Calculated properties

We ran isotropic Eliashberg theory in r2SCAN on beta-Ca and found that its superconducting transition temperature from isotropic Eliashberg theory is 0.0 K.